DFT results

K<sub>7</sub>Cu<sub>3</sub>O<sub>8</sub> in P-1 by DFT (r2SCAN) => mean Bader effective charge Q<sub>B</sub> of K 0.82 e, mean Bader effective charge Q<sub>B</sub> of Cu 1.16 e, mean Bader effective charge Q<sub>B</sub> of O -1.15 e
PtAuGa<sub>4</sub> in P4/mmm by DFT (r2SCAN) => mean Bader effective charge Q<sub>B</sub> of Pt -1.40 e, mean Bader effective charge Q<sub>B</sub> of Au -1.17 e, mean Bader effective charge Q<sub>B</sub> of Ga 0.64 e
NbW2Fe9 in R-3m by DFT (r2SCAN) => mean Bader effective charge Q<sub>B</sub> of Nb 1.18 e, mean Bader effective charge Q<sub>B</sub> of W 0.23 e, mean Bader effective charge Q<sub>B</sub> of Fe -0.18 e
NaCrSnSe<sub>4</sub> in Pm by r2SCAN+rVV10 => mean Bader effective charge Q<sub>B</sub> of Na 0.87 e, mean Bader effective charge Q<sub>B</sub> of Cr 1.28 e, mean Bader effective charge Q<sub>B</sub> of Sn 1.40 e, mean Bader effective charge Q<sub>B</sub> of Se -0.89 e
FrAlCl4 in Pnma by r2SCAN+rVV10 => mean Bader effective charge Q<sub>B</sub> of Fr 0.91 e, mean Bader effective charge Q<sub>B</sub> of Al 2.46 e, mean Bader effective charge Q<sub>B</sub> of Cl -0.84 e
AgIn<sub>3</sub> in P4/mmm by DFT (r2SCAN) => mean Bader effective charge Q<sub>B</sub> of Ag -0.29 e, mean Bader effective charge Q<sub>B</sub> of In 0.10 e
BaHf<sub>3</sub>N<sub>4</sub> in P6<sub>3</sub>/mmc by DFT (r2SCAN) => mean Bader effective charge Q<sub>B</sub> of Ba 1.09 e, mean Bader effective charge Q<sub>B</sub> of Hf 2.19 e, mean Bader effective charge Q<sub>B</sub> of N -1.92 e
Cs2Sr(SeO3)2 in R-3m by DFT (r2SCAN) => mean Bader effective charge Q<sub>B</sub> of Cs 0.88 e, mean Bader effective charge Q<sub>B</sub> of Sr 1.66 e, mean Bader effective charge Q<sub>B</sub> of Se 1.94 e, mean Bader effective charge Q<sub>B</sub> of O -1.22 e
CoCr<sub>3</sub>Te<sub>8</sub> in C2/m by r2SCAN+rVV10 => mean Bader effective charge Q<sub>B</sub> of Co 0.20 e, mean Bader effective charge Q<sub>B</sub> of Cr 0.91 e, mean Bader effective charge Q<sub>B</sub> of Te -0.37 e
TbZn<sub>2</sub>PN<sub>4</sub> in I-42m by DFT (r2SCAN) => mean Bader effective charge Q<sub>B</sub> of Tb 2.03 e, mean Bader effective charge Q<sub>B</sub> of Zn 1.07 e, mean Bader effective charge Q<sub>B</sub> of P 3.54 e, mean Bader effective charge Q<sub>B</sub> of N -1.93 e
magnesium sulfite in P2<sub>1</sub>/c by DFT (r2SCAN) => mean Bader effective charge Q<sub>B</sub> of Mg 1.79 e, mean Bader effective charge Q<sub>B</sub> of S 2.62 e, mean Bader effective charge Q<sub>B</sub> of O -1.47 e
CaLaTiO<sub>4</sub> in Aem2 by r2SCAN+U => mean Bader effective charge Q<sub>B</sub> of Ca 1.58 e, mean Bader effective charge Q<sub>B</sub> of La 2.07 e, mean Bader effective charge Q<sub>B</sub> of Ti 2.03 e, mean Bader effective charge Q<sub>B</sub> of O -1.42 e